DFT results

Task: estimate the r2SCAN+U shifted to the HSE06 gap result for CuMn4O8 (copper manganese oxide) (No. 12).
Answer: refractive index in the long-wavelength limit 2.29, optical dielectric constant 5.25, real part of the complex refractive index at 589 nm 2.43, long-wavelength refractive-index anisotropy 0.249, birefringence at 589 nm 0.264 and optical absorption edge at 1 μm⁻¹ (direct transitions only) 2.95 eV

Q: What does r2SCAN+rVV10 shifted to the HSE06 gap give for Cs4La3ErS8 (cesium lanthanum erbium sulfide) (No. 166)?
A: The refractive index in the long-wavelength limit is 2.15, the optical dielectric constant is 4.63, the real part of the complex refractive index at 589 nm is 2.25, the long-wavelength refractive-index anisotropy is 0.072, the birefringence at 589 nm is 0.090 and the Abbe value is 14.